Calculated properties

gaseous HfF(NMe2), name: (dimethylamido)fluorohafnium
functional: r²SCAN-D4//ωB97X-D3(BJ)
remark: not checked against measurements
vertical ionization energy: 6.39 eV
AIE: 6.09 eV
vertical EA: 0.56 eV
adiabatic EA: 0.62 eV
anion vertical detachment energy: 0.57 eV

clean (111) facet of Cu, bis(ethylcyclopentadienyl)ruthenium adsorbed on a full inhibitor layer of butylamine (bound by BuNH2 → C4H10N* + ½ H2; 6.1 per nm²), cell footprint 1.48 nm²
functional: r²SCAN+rVV10
shortest distance from the molecule's C to an inhibitor's H: 2.77 angstrom
precursor Ru height relative to the top of the undisturbed layer (highest heavy atom): 4.8 angstrom
sum of the Bader net atomic charges over the adsorbed molecule: 0.01 e

diamond cubic Si, arsenic–vacancy complex (As$_{\mathrm{Si}}$–V$_{\mathrm{Si}}$), lowest-energy structure taken separately for each charge
functional: DD-r²SCAN
remark: the spin is unsure
acceptor ionization energy (0/−): 0.81 eV
d(E$_{T}$ − E$_{V}$)/dp, 0/-1 level: -45 meV/GPa
pressure coefficient of the (0/-1) transition level relative to the conduction band, as depth below the CBM: 28 meV/GPa

h-BN-like GaN with 4.17% B substitution on the cation sublattice, layers constrained to be planar, +2% biaxial strain relative to the wurtzite phase's (0001) plane, one Ga$_{46}$B$_{2}$N$_{48}$ SQS cell
functional: r²SCAN+rVV10
remark: the same calculation in HSE06 missed its lab check
calculated electronic band gap (counting any defect levels): 2.26 eV

cyclo-C(CH$_{2}$CH$_{3}$)CH$_{2}$CH$_{2}$CHCHCH_ads at the Ru(10$\bar{1}$5) surface
functional: rev-vdW-DF2
ΔZPE of adsorption: -0.04 eV
adsorbate net charge from Bader charge analysis: -0.26 e
ΔΦ upon adsorption (1 adsorbate per 1.35 nm²): -0.71 eV
wavenumber of the stiffest harmonic adsorbate mode: 3055 cm⁻¹

gaseous HfF3(NCMe), name: (acetonitrile)trifluorohafnium
functional: ωB97M-V//ωB97X-D3(BJ)
remark: not checked against measurements
AIE: 5.78 eV

single-silanol-terminated (101) surface of α-cristobalite SiO$_{2}$ with a hydroxyl density of 4.9 nm⁻², etch step (*O)3Si(SH) + HF(g) → (*O)3SiF + H2S(g) (HF replacing SH), computational cell spanning 1.63 nm² in the surface plane
functional: RPBE//r²SCAN+rVV10
remark: r2SCAN+rVV10 missed its lab check on barriers
barrier height ΔE‡ above the adsorbed pre-reaction complex: 1.53 eV
transition-state energy relative to the separated reactants: 1.19 eV
E$_{a}$,rev (from adsorbed products): 2.05 eV

gas-phase dissociative ionization e⁻ + Zr(NMe2)2(OH)2 → Zr(NMe2)2(OH)⁺ + OH + 2 e⁻
functional: PBE0-D3(BJ)//ωB97X-D3(BJ)
remark: not checked against measurements
0 K thermochemical limit for the reaction: 10.72 eV

single krypton atom on a pristine suspended graphene membrane, at the transition state for permeation
functional: rev-vdW-DF2 on r²SCAN+rVV10 geometries
remark: bonds of the sheet break open
size of the largest atomic moment that opposes the main one (in its PAW sphere): 0.16 μB
size of the largest atomic moment (in its PAW sphere): 0.48 μB

isolated Zn atom on defective free-standing ML GaSe (one V_Se, upper face), adsorbed from below
functional: r²SCAN+rVV10
Bader charge of Zn: 0.03 e
Hirshfeld-partitioned spin magnetization on Zn: 0.00 μ_B
total spin moment M$_{tot}$: 0 μ_B
shortest Zn-Se distance: 3.68 angstrom

gas-phase dissociation NCl2Br⁻ (much stretched) → NCl2⁻ (as loosely held pieces) + Br
functional: ωB97M-V//ωB97X-D3(BJ)
remark: not checked against measurements
ΔE$_{diss}$(0 K): 1.36 eV

a-InGaZnO$_{4}$ model prepared by cooling at 3 K/ps, Zn atom (bonded to 4 O and 1 H; to 4 O without the defect; 2.01 Å from the defect) at interstitial H (charge -1; as H on metal; nearest metals Ga at 1.6 Å, Zn at 2.0 Å, Zn at 2.4 Å, Ga at 3.1 Å and Zn at 3.1 Å)
functional: LAK on r²SCAN geometries
remark: such values missed their lab check; a learned potential made the glass; usually not the lowest form at this charge
C_Q (e²qQ/h) of ⁶⁷Zn: -23.8 MHz

bare W(110) vs. amorphous Si$_{3}$N$_{4}$, NH$_{2}$ and NH densities 4.3 and 4.3 nm⁻², initial uptake of bis(cyclopentadienyl)dimethylhafnium after the inhibitor trimethoxy(propyl)silane (100 Pa; a full layer wherever it stays), gas-phase precursor at a pressure of 10 Pa
functional: transition-state theory on rev-vdW-DF2//r²SCAN+rVV10 (no better than guessing on published processes)
remark: this method missed its lab check on sticking probabilities; first steps on ideal surfaces, not a film's selectivity; one patch of a glass that a learned potential made; the limits are for a further step that takes 1 s or no time; the slab has a lower form; this approach missed its lab check on selectivity
lower limit of the common logarithm of the W(110)-to-Si$_{3}$N$_{4}$ uptake-rate ratio at 150 °C: -10.1
upper limit of log10(R_W(110)/R_Si$_{3}$N$_{4}$) for uptake at 150 °C: -7.5

second transition state in the aqueous cleavage of the Si-O bond of Si(OH)2F-OSiH3 (a cluster model of SiO2) by HF with HCl, 3 further explicit waters, etchant at 1 mol/L, its parts already together, associative path; at this point: H transfer
functional: ωB97M-V/SMD//B3LYP-D4
Si-O WBO (bond to leaving group): 0.46
net atomic charge of the silicon centre from intrinsic atomic orbitals: 1.97 e
IAO-derived partial atomic charge on the O being displaced: -0.92 e

H transfer from N$_2$H$_4$* to Me-amd* to form HMe-amd* and NH$_2$NH* on Ir(111), HMe-amd: N,N'-dimethylacetamidine, Me-amd: N,N'-dimethylacetamidinate
functional: harmonic transition-state theory on optB88-vdW//rev-vdW-DF2
remark: the same calculation in rev-vdW-DF2 missed its lab check on barriers; the barrier may be too low, as DFT didn't follow the whole path
log10 of the forward rate constant in s⁻¹ at 200 °C, per site at unit coverages: 6.2
log10 of the forward rate constant in s⁻¹ at 300 °C, per site at unit coverages: 7.2
log10 of the forward rate constant in s⁻¹ at 400 °C, per site at unit coverages: 7.9
log10 of the reverse rate constant in s⁻¹ at 300 °C, per site at unit coverages: 8.5

uncovered (110) face of molybdenum, surface Mo atom (bonded to 10 Mo, and to S of the adsorbate; level with the adsorbate-free surface's top heavy atom; one of 3 alike) beside reacted COS (split into CO (on Mo) and S (on Mo)), θ = 0.89 nm⁻²
functional: r²SCAN on r²SCAN+rVV10 geometries
remark: other products may be lower
Bader charge on Mo in the ground state: 0.17 e
QTAIM charge of Mo in the presence of the core hole, including the hole's charge: -0.28 e